Simulation summary

| Crystal | Space group | Case | Theory | Remark | Result |
|---|---|---|---|---|---|
| beta-Si3N4 | P63/m | C on Si's site next to a vacancy of N, on the N site with 3 Si neighbours at a mean 1.74 Å, net spin 0 μB at charge -1 and 1 μB at charge -2, in a metastable form at charge -2 | HSE06 | - | transition level above valence band (-1/-2) 5.46 eV; transition level below conduction band (-1/-2) 0.31 eV |
| chlorine incorporated in place of oxygen in an amorphous oxide of In, Ga and Zn in the atomic ratio 1:1:2 | - | O site, original bond lengths 1.90 Å (Ga), 2.08 Å (Zn), 2.09 Å (In), 2.25 Å (Zn) | DD-PBE0 | a learned potential made the glass; not checked against measurements; one site in one model; one of its charges may have a lower form; a lower form exists; includes a lasting rearrangement of the glass | transition level below conduction band (+1/-1) -0.17 eV |
| a free-standing (111) film of 5 cation layers cut from cubic (fluorite, Fm-3m) CeO2 | - | with 5 HF taken up on each face per 51 Å² cell | r²SCAN+rVV10 | not checked against measurements | surface energy (mean of both faces, relative to the crystal and free HF at 0 K) -0.97 J/m²; energy relative to the bulk cubic (fluorite, Fm-3m) phase and free HF at 0 K -310.0 meV per cation; energy change from the bare film (per HF taken up, negative if favorable) -1.292 eV |
| AlSc | Pm-3m, No. 221 | Au diffusion by exchange with a vacancy, occupying the Al lattice site, associated with a missing Al atom | r2SCAN | not checked against measurements; the whole cell distorts, so it may depend on the cell's size; an upper bound; activation energies built on it missed their lab check | migration barrier (in all three dimensions) 2.77 eV; top of the highest hop in which the guest moves (above the lowest guest-vacancy pair) 1.86 eV |
| clean TiN(100) | - | Br atom (bonded to Si, and to Ti of the surface; one of 4 alike) of intact adsorbed SiBr4, at a coverage of 0.86/nm² | RPBE ΔSCF on r²SCAN+rVV10 geometries | not checked against measurements; partly dissociated, with a bond stretched by over 18%; at best metastable, as a reacted form is lower | core-level Br 3d5/2 binding-energy shift (relative to Br bonded to Si in gaseous SiBr4, after adding the adsorbate-free surface's work function) -5.09 eV |
| amorphous In-Ga-Zn oxide (In:Ga:Zn = 5:1:3) | - | Zn atom (bonded to 4 O at 1.90 to 2.26 Å), defect-free, quenched sample 5 | LAK on r²SCAN geometries | such values missed their lab check; a learned potential made the glass | quadrupole coupling C_Q of ⁶⁷Zn 38.2 MHz |
| amorphous indium-gallium oxide (1:1 In:Ga) | - | In atom (bonded to 5 O; to 6 O without the defect; 3.44 Å from the defect) at an O vacancy with one H 3.4 Å away (charge -1; as H on metal; the missing O was bonded to 3 In and 1 Ga; the metals nearest to the vacant site are In at 1.5 Å, In at 2.0 Å, Ga at 2.2 Å, In at 3.3 Å and Ga at 3.6 Å) | r2SCAN | not checked against measurements; a learned potential made the glass; metals trap two of the electrons, and in HSE06 such forms are almost never as stable as charge +1; without the cell's charged background, about 0.2 eV higher per unit of positive charge; with the core hole its sign may differ | initial-state In 1s binding-energy shift (relative to its element's mean in the defect-free film) 0.35 eV; initial-state In 1s binding-energy shift (relative to the same atom without the defect) 0.14 eV |
| the reaction Si3H8* → SiH3SiHSiH3* + H* on Si-terminated NiSi2(111) precovered with 5.2 CH2CHCH2 per nm² | - | 1.15 nm² cell | RPBE//rev-vdW-DF2 | the surface itself rearranges; the layer has a lower arrangement that the search missed; the layer rearranges into a lower form than its reference; the search may have missed a lower arrangement of the layer; the barrier may be too low, as DFT didn't follow the whole path | reverse activation barrier from the separately adsorbed products 0.52 eV |
| amorphous gallium-zinc oxide (1:1 Ga:Zn) | - | Zn atom (bonded to 5 O; 3.99 Å from the defect) at an O vacancy with one H 4.0 Å away (charge -1; as H on metal; the missing O was bonded to 2 Ga and 2 Zn; the metals nearest to the vacant site are Ga at 1.3 Å, Zn at 1.8 Å, Zn at 2.1 Å, Zn at 3.2 Å and Zn at 3.4 Å) | LAK on r²SCAN geometries | such values missed their lab check; a learned potential made the glass; metals trap two of the electrons | quadrupole coupling C_Q of ⁶⁷Zn 15.9 MHz |
| copper dialuminide | I4/mcm, No. 140 | randomly placed Sn atoms on Al sites, concentration 9% on the aluminum sublattice, 6.2 per 100 sites overall | PBEsol | - | density 4.97 g/cm³; volume change from the perfect crystal with as many sites (uncertain by 0.5 points or more) 3.5 % |
| SiF4 adsorbed on amorphous HfO2 with 6.7 F per nm² | - | coverage 0.84 per nm², intact | rev-vdW-DF2//r²SCAN+rVV10 | not checked against measurements; one small patch, and a learned potential made the glass; the surface is metastable, as it has a lower form; a bond of the surface opens | adsorption energy (negative if bound) -0.61 eV |
| Ti(CH3)Cl adsorbed on the Si/Ti-terminated Ti5Si3(0001) surface | - | - | r²SCAN+rVV10//rev-vdW-DF2 | the same calculation in rev-vdW-DF2 missed its lab check; run without spin, with rev-vdW-DF2's change with spin added; the program warned about an electronic state | formation energy (against Ti(s), CH4(g), HCl(g) and H2(g)) -2.77 eV |
| TiO2(101) (anatase, clean surface) | - | ordered monolayer of the carboxylic acid C13H23F3O2 (R-COOH → RCOO* + H*, R = 12,12,12-trifluorododecyl, H* on a surface anion), 3.88 × 10¹⁴ molecules/cm², 3 per cell | rev-vdW-DF2 | not checked against measurements; protons moved, so the layer isn't quite the equation's product | reaction energy per molecule (from the uncoated surface and the gas, negative if favourable) -2.21 eV; reaction energy per area (from the uncoated surface and the gas, negative if favourable) -8.6 eV/nm² |
| B-niobium pentoxide | C2/c, No. 15 | Cu dopant on a Nb site | r²SCAN with HSE06 band edges | less sure for a partly filled d or f shell; the host's gap is unsure; this method missed its lab check | transition level above valence band (-3/-4) 3.55 eV; transition level below conduction band (-3/-4) 0.51 eV |
| m-zirconia | - | As dopant on an O site, on O bonded to 4 Zr at 2.21 Å on average, magnetization 0 μB per cell at charge +5 and 1 μB per cell at charge +4, not the lowest-energy form at charge +5 | DD-r²SCAN | it has rearranged away from the named sites; one charge is never the lowest (negative U); an unsure charge correction; such values missed their lab check | vertical emission energy if radiative (electron capture at charge +5) 1.12 eV; vertical photoionization energy (electron release from charge +4) 5.63 eV |
| silanol-terminated SiO2 (α-cristobalite, (101) face) with 4.9 single ≡Si–OH sites per nm² | - | surface O atom (bonded to Si, and to Si of the adsorbate; 0.1 Å above the adsorbate-free surface's top heavy atom) beside the adsorbed product of the step O-SiH(NMe2)2* + NH3 → O-SiH(NH2)(NMe2)* + HNMe2 (earlier: SiH(NMe2)3 binds at O-H and loses NMe2 as HNMe2), at a coverage of 0.61/nm² | PBEsol ΔSCF on r²SCAN+rVV10 geometries | its lab check passed, but had no case like this; the product may have lower forms | core-level O 1s binding energy (from the vacuum level of the adsorbate-free surface, calibrated to one measured line) 537.97 eV; core-level O 1s binding-energy shift (relative to the substrate's own line) 0.03 eV |
| SiH3CH3* → SiH2CH3* + H* on Mo3Si(110), Si-terminated, 3.7 PF3 nm⁻² precoverage | - | cell cross-section 1.35 nm^2 | harmonic transition-state theory on RPBE//rev-vdW-DF2 | the layer rearranges into a higher form than its reference, and a lower one may exist; the saddle has no imaginary mode on a rigid slab; the reactant is unbound in this method, so this means little | log10 of the forward rate constant in s⁻¹ (200 °C) 11.7; log10 of the forward rate constant in s⁻¹ (300 °C) 11.9; log10 of the forward rate constant in s⁻¹ (400 °C) 12.0 |
| N_O-H complex near the a-Al2O3/a-InGa3Zn2O8 interface | - | in the amorphous InGa3Zn2O8, 2.5 Å away from interface 1 | HSE06 | one site in one model; the passivant doesn't stay bonded at the defect | net spin moment (charge state +4) 2 μB; largest Hirshfeld spin of one atom, on N (charge state +4) 1.24 μB |
| bilayer of GaSe-type GaInSe2 (Se-Ga-In-Se from the bottom) in AbbA AccA stacking | - | sites labeled bottom to top, uppercase for anions and lowercase for cations | optB86b-vdW | not checked against measurements | electrostatic potential step (vacuum above minus below) -356.8 mV |
| CH3N* dissociating to CH2N* + H* on Al/Cu-terminated η2-CuAl(001) (b < c < a) | - | - | RPBE//rev-vdW-DF2 | not checked against measurements | reaction energy (each species adsorbed separately) 0.18 eV |
| Si-N cleavage reaction in silicon nitride wet etching by aqueous H2PO4⁻ (model cluster Si(OH)3-NHSi(OH)3) | - | plus 3 explicit H2O, etchant conc. 1 M, proceeding associatively | ωB97M-V/SMD//B3LYP-D4 | this method missed its lab check | Gibbs energy of the reactant complex relative to the separated reactants (25 °C) -11.6 kJ/mol; Gibbs energy of the first transition state relative to the separated reactants (Si-O forms, 25 °C) 47.9 kJ/mol; Gibbs energy of the intermediate relative to the separated reactants (adduct, 25 °C) -0.8 kJ/mol; Gibbs energy of the second transition state relative to the separated reactants (Si-N breaks, 25 °C) 4.9 kJ/mol; Gibbs energy of the product complex relative to the separated reactants (25 °C) -42.2 kJ/mol |
| a-In–Ga–Zn–O with cation ratio In:Ga:Zn = 5:1:6 | - | In atom (bonded to 6 O; to 7 O without the defect; 3.96 Å from the defect) at an O vacancy with one H 2.7 Å away (charge -1; as H on metal; the missing O was bonded to 1 In and 3 Zn; the metals nearest to the vacant site are Zn at 1.6 Å, Zn at 1.8 Å, In at 2.0 Å, Zn at 2.2 Å and Zn at 3.1 Å) | r2SCAN | not checked against measurements; a learned potential made the glass; it may ionize in a larger cell; metals trap two of the electrons, and in HSE06 such forms are almost never as stable as charge +1; without the cell's charged background, about 0.2 eV higher per unit of positive charge; with the core hole its sign may differ | initial-state In 1s binding-energy shift (relative to its element's mean in the defect-free film) -0.05 eV; initial-state In 1s binding-energy shift (relative to the same atom without the defect) -0.07 eV |
| polar orthorhombic (Pca21) HfO2 with Sr on 6.25% of the cation sites and Nb on 12.5% of the cation sites | - | stress-free, one quasi-random Hf26Nb4Sr2O64 cell, single domain, axis 1 the long one and 3 along the polarization as counted from fluorite | LDA | not checked against measurements | piezoelectric constant e33 -1.17 C/m²; piezoelectric constant e31 -1.59 C/m²; piezoelectric constant e32 -1.59 C/m²; piezoelectric constant e15 -0.07 C/m²; piezoelectric constant e24 0.90 C/m² |
| near-interface O_N in the pseudomorphic Al0.25Ga0.75N/GaN(0001) heterostructure | - | Al0.25Ga0.75N/GaN interface 1, gallium-polar (0001) orientation of the GaN, 4.2 Å into the GaN | HSE06 | one site in one model; shallow levels aren't counted | stable charge across the gap of GaN 1 e |